First-principles data

Crystal; Symmetry; Case; Theory; Result
Ni3Al (trinickel aluminide); Pm-3m, no. 221; L12-ordered, fully relaxed [110] tensile test; PBEsol; total magnetization per 4-atom cell under 10% tensile strain 0.00 μ_B
CoFe (equiatomic iron-cobalt); Pm-3m, no. 221; fully relaxed (110)[1-11] shear deformation; PBEsol; "μ_tot per 2-atom cell (shear strain γ = 16.2%) 4.32 μ_B; μ_tot per 2-atom cell (shear strain γ = 17.5%) 4.3 μ_B; μ_tot per 2-atom cell (shear strain γ = 19.2%) 4.27 μ_B; μ_tot per 2-atom cell (shear strain γ = 21%) 4.23 μ_B"